[r²SCAN + Boltzmann transport] alpha-molybdenum disilicide (remark: this method missed its lab check): ρ_ph along the a axis at 673 K = 49.0 μΩ-cm, phonon-limited electrical resistivity along c at 673 K = 31.9 μΩ-cm, phonon-limited electrical resistivity at 673 K, averaged over directions = 41.5 μΩ-cm
[optB88-vdW//r²SCAN+rVV10] Cu2O(100) with 5.6 bridging OH/nm² (model of native copper oxide), reaction [C5H7O2]* + Ru(EtCp)2 → EtCp* + [C5H7O2]Ru(EtCp)* (Ru(EtCp)2 = bis(ethylcyclopentadienyl)ruthenium) at a full inhibitor layer of acetylacetone (enol) (bound by Hacac + OH* → C5H7O2* + H2O; 2.8 per nm²), 1.43 nm² cell (remark: not checked against measurements; from a constrained structure, not a true saddle; the constraint may raise the top): transition-state energy relative to the separated reactants = 2.52 eV, barrier height measured from the adsorbed state = 3.36 eV
[r²SCAN] non-crystalline In–Ga–Zn oxide with [In]:[Ga]:[Zn] = 10:1:1, In atom (neighbours O at 2.06, 2.12, 2.13, 2.19 and 2.24 Å; nearest metal In at 3.23 Å; 2.27 Å from the defect) at an O vacancy (charge +2; the missing O was bonded to 3 In and 1 Zn; nearest metals Zn at 2.3 Å, In at 2.3 Å, In at 2.4 Å, In at 2.7 Å and Zn at 3.1 Å) (remark: not checked against measurements; a learned potential made the glass; without the cell's charged background, about 0.2 eV higher per unit of positive charge; with the core hole its sign may differ): initial-state contribution to the In 1s binding energy shift from the average over In atoms in the defect-free film = 0.58 eV, initial-state In 1s core-level shift (CLS) from the same atom's binding energy in the pristine structure = 0.69 eV
[ωB97M-V/SMD//B3LYP-D4] B-O bond breaking by F⁻(aq) in B2O3 modeled as a B(OH)2-OB(OH)2 cluster, 3 further explicit waters, etchant at 1 mol/L, associative path (remark: this method missed its lab check): relative Gibbs energy of the pre-reactive complex (25 °C, separated reactants as zero) = 12.7 kJ mol⁻¹, G(TS1) − G(separated reactants) for B–F formation at 25 °C = 30.4 kJ mol⁻¹, Gibbs free energy change for forming the intermediate adduct from the separated reactants at 25 °C = 5.4 kJ mol⁻¹, ΔG of TS2 vs. separated reactants (B–O cleavage, 25 °C) = 67.7 kJ mol⁻¹, free energy of the product complex with respect to the isolated reactants at 25 °C = 5.5 kJ mol⁻¹
[harmonic transition-state theory on r²SCAN+rVV10//rev-vdW-DF2] elementary step CH3CHC(O)CCHC* + O* → CH2CHC(O)CCHC* + OH* on Mo(110) (remark: the same calculation in rev-vdW-DF2 missed its lab check on barriers): log10 of the forward rate constant in site⁻¹ s⁻¹ at 200 °C and unit coverages = -2.1, log10 of the forward rate constant in site⁻¹ s⁻¹ at 300 °C and unit coverages = 0.5, log10 of the forward rate constant in site⁻¹ s⁻¹ at 400 °C and unit coverages = 2.4, log10 k_b (s⁻¹ per site, unit coverages) at 300 °C = 4.5
[ωB97M-V//ωB97X-D3(BJ)] gas-phase silylation Pt(CH3)2(cod) + Si2H6 → Pt(SiH3)(CH3)(cod) + SiH3CH3, cod: 1,5-cyclooctadiene (remark: not checked against measurements): TS enthalpy at 298 K relative to separated reactants (singlet pathway, step 1 of 2) = 67.8 kJ mol⁻¹
[LAK] tetragonal Au3 Ca5 in I4/mcm, r2SCAN structure: a-axis ρ₀λ figure of merit in the constant-mean-free-path approximation = 22.7 ×10⁻¹⁶ Ω m², product of bulk resistivity and electron mean free path for current along c, with constant mean free path = 24.3 ×10⁻¹⁶ Ω m², ρ_0λ from the directionally averaged conductivity in the constant-mean-free-path approximation = 23.2 ×10⁻¹⁶ Ω m²
[r²SCAN+rVV10//rev-vdW-DF2] the reaction CH3CO* → CH3C* + O* on Ru(10-15) (remark: not checked against measurements): reaction energy at infinite separation of the adsorbed species = -1.05 eV
[RPBE//rev-vdW-DF2] the reaction EtCpH* → (EtCp)* + H* on Ir(211), EtCpH: 1-ethylcyclopentadiene: intrinsic activation energy of the surface step, from the adsorbed reactant = 0.80 eV, energy of the activated complex relative to the reactant in the gas phase = -1.08 eV
[PBEsol] oxygen-deficient ferroelectric o-phase ZrO2 (Pca2_1), uncompensated, O-site vacancy fraction 4.69%, stress-free, Zr32O61 cell, uniform polarization reversal with oxygen crossing the cation planes, through Pbcm (remark: not checked against measurements): polarization reversal barrier = 101.0 meV per formula unit, energy of the switched state referenced to the as-built state, dopants staying on the same sites = 2.3 meV per formula unit, spontaneous polarization P_s (half the switched charge along c) = 62.9 μC cm⁻²
[r²SCAN+rVV10//rev-vdW-DF2] SiCl2SiCl3 adsorbed on Si-terminated CoSi2(111) (remark: the same calculation in rev-vdW-DF2 missed its lab check): formation energy w.r.t. HCl(g) + SiH4(g) + H2(g) = -5.41 eV
[PBEsol on r²SCAN+rVV10 geometries] the 180° domain wall on (010) in polar orthorhombic (Pca21) Hf0.750Ti0.250O2, with the tetragonal pattern kept and the polar layers in register, one random arrangement of 216 sites (remark: not checked against measurements): domain wall formation energy per unit area = 359 mJ/m², mean barrier for the wall to move one step, held flat (with oxygen staying in its cation tetrahedron) = 201 mJ/m²
[r²SCAN on HSE06 geometries] zinc-blende indium phosphide, In vacancy defect (Vac_In), charge 0, spin 1/2, about Cs symmetry, nucleus: P with 4 In at 2.54 to 2.60 Å, 2.6 Å from the atom with the most spin, mean of 2 alike (remark: a lower, rearranged state exists; the state is in doubt; the isotropic part lacks core polarization): isotropic ³¹P hyperfine coupling constant = 172 MHz, ³¹P anisotropic hyperfine coupling constant b (A∥ = a + 2b) = 16.3 MHz
[HSE06 on r²SCAN geometries] glassy InGaZnO4, O atom (bonded to 1 In and 2 Ga at 1.83 to 2.20 Å), defect-free, quenched sample 3 (remark: such values missed their lab check; a learned potential made the glass): ¹⁷O quadrupolar coupling constant C_Q = 4.96 MHz
[transition-state theory on RPBE with PBEsol's prefactor] single Cu adatom on the Rh(111) surface (remark: the same calculation in r2SCAN+rVV10 missed its lab check on barriers; only a scale, as the barrier is under 3 kT): per-path rate constant for hopping in the lowest-barrier direction at 250 °C = 2.1e+11 s⁻¹, per-path rate constant for hopping in the lowest-barrier direction at 400 °C = 3.5e+11 s⁻¹
[detailed balance with unit sticking on r²SCAN+rVV10//rev-vdW-DF2] SiO adsorbed on Si-terminated Mo3Si(110) (remark: the same calculation in rev-vdW-DF2 missed its lab check on binding energies): log10 of the desorption rate constant in s⁻¹ at 200 °C = -16.1, log10 of the desorption rate constant in s⁻¹ at 300 °C = -10.5, log10 of the desorption rate constant in s⁻¹ at 400 °C = -6.5